Calculated properties

We ran r2SCAN+rVV10 on one NO molecule in low-density a-SiO2 (saddle point at a single cell's diffusion bottleneck, whose center is 2.93 Å from the closest atom of the guest-free glass, closest contact d(N–O) = 2.95 Å) (remark: the glass is a bond-switching model; the search can miss sites where the gas takes an electron or reacts; what the saddle joins is unconfirmed; the top is approximate, as no saddle converged) and found that its harmonic wavenumber of the guest with the glass held still (highest mode) is 2000 cm-1, its harmonic wavenumber of the guest with the glass held still (2nd highest mode) is 170 cm-1, its harmonic wavenumber of the guest with the glass held still (3rd highest mode) is 90 cm-1 and its harmonic wavenumber of the guest with the glass held still (4th highest mode) is 50 cm-1. We ran r2SCAN+rVV10 on one H2O molecule in amorphous phase of La2Si2O7 (at one cell's bottleneck, in a ring of 2 La, 3 Si and 5 O atoms, centred 1.29 Å from the nearest atom of the undisturbed glass, closest contact H to O 1.82 Å, at the transition state) (remark: a learned potential made the glass; bonds of the glass change; for the intact gas, which may also react with the glass; a lower path may be missing) and found that its harmonic wavenumber of the guest with the glass held still (highest mode) is 3680 cm-1, its harmonic wavenumber of the guest with the glass held still (2nd highest mode) is 3370 cm-1, its harmonic wavenumber of the guest with the glass held still (3rd highest mode) is 1620 cm-1, its harmonic wavenumber of the guest with the glass held still (4th highest mode) is 730 cm-1, its harmonic wavenumber of the guest with the glass held still (5th highest mode) is 590 cm-1 and its harmonic wavenumber of the guest with the glass held still (6th highest mode) is 460 cm-1. We ran r2SCAN+rVV10 on one H2O molecule in amorphous GeO2 (at one cell's lowest site, centred 2.35 Å from the nearest atom of the undisturbed glass, closest contact H to O 1.74 Å, at rest) (remark: a learned potential made the glass) and found that its harmonic wavenumber of the guest with the glass held still (7th highest mode) is 380 cm-1, its harmonic wavenumber of the guest with the glass held still (8th highest mode) is 280 cm-1 and its harmonic wavenumber of the guest with the glass held still (9th highest mode) is 210 cm-1. We ran r2SCAN+rVV10 on one N2 molecule in amorphous phase of GeS2 (static geometry at the minimum-energy site of one simulation cell, centre 3.32 Å from the closest atom of the guest-free glass, closest contact N···S = 3.13 Å) (remark: a learned potential made the glass) and found that its harmonic wavenumber of the guest with the glass held still (highest mode) is 2490 cm-1, its harmonic wavenumber of the guest with the glass held still (2nd highest mode) is 130 cm-1, its harmonic wavenumber of the guest with the glass held still (3rd highest mode) is 100 cm-1, its harmonic wavenumber of the guest with the glass held still (4th highest mode) is 80 cm-1, its harmonic wavenumber of the guest with the glass held still (5th highest mode) is 70 cm-1 and its harmonic wavenumber of the guest with the glass held still (6th highest mode) is 50 cm-1. When one He atom in amorphous phase of Ta3N5 (at one cell's bottleneck, in a ring of 4 Ta and 4 N atoms, centred 1.66 Å from the nearest atom of the undisturbed glass, closest contact He to N 1.94 Å, at the transition state) is calculated with r2SCAN+rVV10 (remark: a learned potential made the glass), the harmonic wavenumber of the guest with the glass held still (highest mode) is 930 cm-1 and the harmonic wavenumber of the guest with the glass held still (2nd highest mode) is 560 cm-1. When one Ar atom in amorphous phase of HfAl2O5 (static geometry at the minimum-energy site of one simulation cell, centre 2.11 Å from the closest atom of the guest-free glass, closest contact Ar···O = 2.59 Å) is calculated with r2SCAN+rVV10 (remark: a learned potential made the glass; bonds of the glass change), the harmonic wavenumber of the guest with the glass held still (highest mode) is 250 cm-1, the harmonic wavenumber of the guest with the glass held still (2nd highest mode) is 230 cm-1 and the harmonic wavenumber of the guest with the glass held still (3rd highest mode) is 190 cm-1. We ran r2SCAN+rVV10 on one Kr atom in amorphous phase of MgAl2O4 (at one cell's bottleneck, in a ring of 4 Al, 2 Mg and 6 O atoms, centred 1.55 Å from the nearest atom of the undisturbed glass, closest contact Kr to Al 2.59 Å, at the transition state) (remark: a learned potential made the glass; bonds of the glass change; a lower path may be missing) and found that its harmonic wavenumber of the guest with the glass held still (highest mode) is 220 cm-1 and its harmonic wavenumber of the guest with the glass held still (2nd highest mode) is 170 cm-1.